Calculated properties

Compound  Symmetry  Functional  Remark  Result
Ti5O8  P1  r²SCAN+U  -  elastic tensor component C24 21.3 GPa; elastic tensor component C25 1.6 GPa; elastic tensor component C26 -9.6 GPa; elastic tensor component C34 0.2 GPa; elastic tensor component C35 8.0 GPa; elastic tensor component C36 -4.1 GPa
monoclinic ordered Sr2.5Ca0.5Bi2  C2/m  r²SCAN+rVV10  -  elastic tensor component C44 13.6 GPa; elastic tensor component C55 6.1 GPa; elastic tensor component C66 19.4 GPa; elastic tensor component C15 5.2 GPa; elastic tensor component C25 -1.6 GPa; elastic tensor component C35 0.3 GPa
orthorhombic Y3Rh3InSn2 intermetallic  Amm2  DFT (r2SCAN)  -  elastic tensor component C44 28.3 GPa; elastic tensor component C55 55.1 GPa; elastic tensor component C66 52.3 GPa
monoclinic C4H12AlN  P21/c  r²SCAN+rVV10  -  elastic tensor component C11 17.6 GPa; elastic tensor component C12 5.8 GPa; elastic tensor component C13 4.3 GPa; elastic tensor component C22 16.0 GPa; elastic tensor component C23 4.2 GPa; elastic tensor component C33 16.4 GPa
monoclinic lanthanum gold carbide (La3AuC)  C2/m  DFT (r2SCAN)  -  elastic tensor component C46 3.7 GPa
monoclinic C11H14O4  P21  r²SCAN+rVV10  -  elastic tensor component C44 11.2 GPa; elastic tensor component C55 8.6 GPa; elastic tensor component C66 10.2 GPa; elastic tensor component C15 -3.2 GPa; elastic tensor component C25 2.9 GPa; elastic tensor component C35 1.2 GPa
monoclinic GdCBr  C2/m  r²SCAN+rVV10  -  elastic tensor component C46 -4.4 GPa
Mn3CrP6Te2O24  P1  r²SCAN+U  -  elastic tensor component C24 2.2 GPa; elastic tensor component C25 -2.3 GPa; elastic tensor component C26 -5.0 GPa; elastic tensor component C34 5.5 GPa; elastic tensor component C35 -10.1 GPa; elastic tensor component C36 -3.3 GPa
SrAgSn2  Cmcm  DFT (r2SCAN)  elastically unstable  elastic tensor component C11 82.6 GPa; elastic tensor component C12 27.1 GPa; elastic tensor component C13 44.5 GPa; elastic tensor component C22 76.6 GPa; elastic tensor component C23 16.4 GPa; elastic tensor component C33 82.8 GPa
tetragonal Y2AuZn7 intermetallic  P-4m2  DFT (r2SCAN)  -  elastic tensor component C11 102 GPa; elastic tensor component C12 77.6 GPa; elastic tensor component C13 85.2 GPa; elastic tensor component C33 112 GPa; elastic tensor component C44 38.8 GPa; elastic tensor component C66 37.2 GPa
orthorhombic Co2SrGeN  Cmcm  DFT (r2SCAN)  -  elastic tensor component C44 59.4 GPa; elastic tensor component C55 91.2 GPa; elastic tensor component C66 71.6 GPa
Y2MgRuC  P4/mmm  DFT (r2SCAN)  -  elastic tensor component C11 206 GPa; elastic tensor component C12 18.2 GPa; elastic tensor component C13 48.1 GPa; elastic tensor component C33 348 GPa; elastic tensor component C44 55.3 GPa; elastic tensor component C66 31.1 GPa
triclinic Sb2H3P3O9  P-1  DFT (r2SCAN)  -  elastic tensor component C44 13.6 GPa; elastic tensor component C55 11.4 GPa; elastic tensor component C66 16.5 GPa; elastic tensor component C14 -4.2 GPa; elastic tensor component C15 6.2 GPa; elastic tensor component C16 -1.6 GPa
orthorhombic Ag4Zn2Al intermetallic  Cmmm  DFT (r2SCAN)  -  elastic tensor component C44 42.5 GPa; elastic tensor component C55 41.2 GPa; elastic tensor component C66 51.4 GPa
Mo2Te3Se  Pm  r²SCAN+rVV10  -  elastic tensor component C44 9.4 GPa; elastic tensor component C55 9.5 GPa; elastic tensor component C66 56.1 GPa; elastic tensor component C15 3.4 GPa; elastic tensor component C25 -3.5 GPa; elastic tensor component C35 -0.4 GPa
triclinic C12H14N4  P-1  r²SCAN+rVV10  -  elastic tensor component C24 -1.7 GPa; elastic tensor component C25 -1.3 GPa; elastic tensor component C26 0.9 GPa; elastic tensor component C34 2.6 GPa; elastic tensor component C35 22.4 GPa; elastic tensor component C36 4.7 GPa
Fe5Pd7  C2/m  DFT (r2SCAN)  -  elastic tensor component C44 66.8 GPa; elastic tensor component C55 32.2 GPa; elastic tensor component C66 77.5 GPa; elastic tensor component C15 -21.2 GPa; elastic tensor component C25 16.8 GPa; elastic tensor component C35 -0.1 GPa
orthorhombic Y3Ni2Ga9 intermetallic  Immm  DFT (r2SCAN)  -  elastic tensor component C11 193 GPa; elastic tensor component C12 57.6 GPa; elastic tensor component C13 55.4 GPa; elastic tensor component C22 143 GPa; elastic tensor component C23 52.0 GPa; elastic tensor component C33 188 GPa
EuTaO4  C2/c  DFT (r2SCAN)  -  elastic tensor component C46 -4.6 GPa
NpS3  P21/m  r²SCAN+rVV10  -  elastic tensor component C44 18.1 GPa; elastic tensor component C55 9.2 GPa; elastic tensor component C66 25.2 GPa; elastic tensor component C15 0.5 GPa; elastic tensor component C25 1.7 GPa; elastic tensor component C35 2.6 GPa
Li2Fe(SO4)2  P21/c  r²SCAN+U  -  elastic tensor component C46 0.2 GPa
triclinic Dy2Te5O13  P-1  r²SCAN+rVV10  -  elastic tensor component C44 24.1 GPa; elastic tensor component C55 36.9 GPa; elastic tensor component C66 27.8 GPa; elastic tensor component C14 7.0 GPa; elastic tensor component C15 -0.7 GPa; elastic tensor component C16 2.2 GPa
TiMoAs2  Pmc21  DFT (r2SCAN)  -  elastic tensor component C44 129 GPa; elastic tensor component C55 137 GPa; elastic tensor component C66 72.9 GPa
orthorhombic magnesium silver germanide (Mg5Ag6Ge)  Immm  DFT (r2SCAN)  -  elastic tensor component C11 121 GPa; elastic tensor component C12 72.8 GPa; elastic tensor component C13 25.0 GPa; elastic tensor component C22 78.4 GPa; elastic tensor component C23 68.8 GPa; elastic tensor component C33 122 GPa
monoclinic C6H6AgLiN4  P21/c  r²SCAN+rVV10  -  elastic tensor component C11 22.5 GPa; elastic tensor component C12 15.2 GPa; elastic tensor component C13 7.5 GPa; elastic tensor component C22 26.7 GPa; elastic tensor component C23 5.7 GPa; elastic tensor component C33 12.1 GPa
monoclinic potassium silver fluoride (KAgF5)  C2/m  DFT (r2SCAN)  -  elastic tensor component C11 34.7 GPa; elastic tensor component C12 4.5 GPa; elastic tensor component C13 11.9 GPa; elastic tensor component C22 152 GPa; elastic tensor component C23 19.3 GPa; elastic tensor component C33 42.4 GPa
rhombohedral calcium uranium arsenide (CaUAs2)  R-3m  r²SCAN+rVV10  -  elastic tensor component C11 127 GPa; elastic tensor component C12 32.8 GPa; elastic tensor component C13 44.7 GPa; elastic tensor component C33 103 GPa; elastic tensor component C44 51.5 GPa; elastic tensor component C14 17.0 GPa
Ba2Pd(PO4)2  C2/m  DFT (r2SCAN)  -  elastic tensor component C46 9.6 GPa
monoclinic La8Ag2Zn intermetallic  C2/m  DFT (r2SCAN)  -  elastic tensor component C11 56.2 GPa; elastic tensor component C12 17.6 GPa; elastic tensor component C13 24.2 GPa; elastic tensor component C22 48.1 GPa; elastic tensor component C23 29.3 GPa; elastic tensor component C33 40.5 GPa
LaYIrZn  F-43m  DFT (r2SCAN)  -  elastic tensor component C11 133 GPa; elastic tensor component C12 66.5 GPa; elastic tensor component C44 25.0 GPa
tetragonal CoCuSn4 intermetallic  P4/mmm  DFT (r2SCAN)  -  elastic tensor component C11 124 GPa; elastic tensor component C12 67.4 GPa; elastic tensor component C13 47.3 GPa; elastic tensor component C33 135 GPa; elastic tensor component C44 31.6 GPa; elastic tensor component C66 44.9 GPa
triclinic BaCu2As2O8  P-1  DFT (r2SCAN)  -  elastic tensor component C11 109 GPa; elastic tensor component C12 30.1 GPa; elastic tensor component C13 22.7 GPa; elastic tensor component C22 62.8 GPa; elastic tensor component C23 44.7 GPa; elastic tensor component C33 154 GPa